aluminum impurity in the Σ = 5 (001) twist grain boundary of bcc molybdenum, 1.01 solute atoms/nm² by RPBE (remark: the same calculation in r2SCAN missed its lab check) → energy change on moving the solute from its most stable bulk Mo site to the most stable segregation site (negative if bound) -0.24 eV